Formula & Symmetry & Method & Remark & Heat of formation [eV/atom] \\
\hline
Ti4CoZn3 & P4/mmm & RPA@PBEsol & doubtful: it includes the strain energy of another functional's geometry & -0.2 \\